Si on C's site next to a vacancy of C in C [Fd-3m] (charge +1, spin 1/2, about C2h symmetry, nucleus: C with 3 C at 1.52 to 1.54 Å and 1 Si at 1.98 Å, with the most spin, mean of 2 alike) was studied in r2SCAN on HSE06 geometries (remark: in a test radical the isotropic part was over 25% off the all-electron value), where its A$_{iso}$(¹³C) equals 70.6 MHz and its b(¹³C) (where A∥ = a + 2b) equals 20.8 MHz.